According to HSE06, a Sc–F defect pair (Sc_Zr–F_i) in monoclinic zirconium(IV) oxide (P21/c) (remark: Sc_Zr–F_i(0) can rearrange into a lower defect; the host may rearrange around Sc_Zr–F_i(0); Sc_Zr–F_i can rearrange into a lower defect) has a total magnetization for charge state q = 0 of 0 Bohr magnetons.
According to r2SCAN+rVV10 with HSE06 band edges, an O atom occupying an As lattice site (O_As) in chalcopyrite cadmium tin diarsenide (I-42d) (growth conditions most conducive to defect formation) has an energy of defect formation with the Fermi level at the gap centre of 1.37 eV.
At the DD-RSH-CAM level, P vacancy in SrP3 (C2/m) (site 4i at 0.33 0 0.34) (remark: further charges may be stable) shows a (1+/0) donor level above the valence band of 0.95 eV and a (1+/0) donor level below the conduction band of 0.03 eV.
At the r2SCAN on a learned potential's paths level, Ba vacancy hopping in Ba2WO3F4 (Cc) (ion charge: 2, path: the easiest that leads in all three directions) shows an E_m (3D) of 1.52 eV.
According to r2SCAN+rVV10, a (010) slab of In2Te2S (Imm2) (InTe-terminated, with S beneath) has a surface relaxation Δz of the outer Te atoms (relative to the slab center, outward positive) of 0.83 Å and a surface relaxation Δz of the outer In atoms (relative to the slab center, outward positive) of -0.33 Å.
According to HSE06, In4BrCl3 (Pmn21) has a theoretical band gap energy E_g of the free-standing monolayer of 3.53 eV.
According to r2SCAN+rVV10 with HSE06 band edges, a F atom occupying an O lattice site (F_O) in PdGeO4 (C2/m) (chemical potentials from equilibrium with the compound's decomposition products, position 4i, (x, y, z) = (0.11, 0, 0.38)) has an energy of defect formation with the Fermi level at the gap centre of 0.36 eV.
According to HSE06, a Fe atom occupying a Sn lattice site (Fe_Sn) in ZnSn2O5 (Cmcm) (remark: further charges may be stable) has a (1+/0) donor level above the valence band of 0.13 eV, a (1+/0) donor level below the conduction band of 2.61 eV, a (0/1−) acceptor level above the valence band of 0.90 eV and a (0/1−) acceptor level below the conduction band of 1.84 eV.
At the r2SCAN level, the (01-12) surface of Rb5InPb8 (R-3m) (ending in Rb (out of RbPb) over Pb (out of RbPb) and Rb) shows an E_surf of 0.19 J/m².
At the r2SCAN level, Al on Ge's site next to Si on Ge's site in diamond-cubic Ge (Fd-3m) shows an E(d = 4.01 Å) − E(nearest pair) for q = -1 (lowest found) of -0.06 eV, an E(d = 4.71 Å) − E(nearest pair) for q = -1 (lowest found) of -0.05 eV and an E(d = 5.68 Å) − E(nearest pair) for q = -1 (lowest found) of -0.05 eV.
At the HSE06 level, Si on Sc's site next to interstitial H in cubic Sc2O3 (Ia-3) shows a metastable (1−/2−) double acceptor level above the valence band of 5.31 eV and a metastable (1−/2−) double acceptor level below the conduction band of 0.39 eV.
According to r2SCAN, a (001) slab of zirconium orthogermanate (I41/a) (terminated by 2 O, with ZrGe beneath) has an E_surf of 1.15 J/m².
At the r2SCAN level, the (001) surface of Ca2InN (Cmcm) (ending in Ca2InN over Ca2InN) shows an isotropic part of the surface stress tensor (positive for tension) of 1.0 N/m.
Experimentally, ScB2 (P6/mmm) has a work function of 2.8 eV (Richardson value, stabilized emission, A = 4.6 A/cm2/K2, thermionic emission). According to r2SCAN, a (0001) slab of AlB2-type scandium diboride (P6/mmm) (terminated by half a layer of Sc, with 2 B beneath) has an E_vac − E_F of 3.27 eV.
At the r2SCAN level, a (110) slab of Ruddlesden-Popper Sr2FeO4 (terminated by half a layer of O, with Sr2FeO2 beneath) shows a surface relaxation Δz of the outer O atoms (relative to the slab center, outward positive) of -0.23 Å.
According to r2SCAN with HSE06 band edges, a Cu monovacancy (V_Cu) in Cu2MgSiTeSe3 (Cm) has a (0/1−) acceptor level above the valence band of 0.08 eV and a (0/1−) acceptor level below the conduction band of 1.70 eV.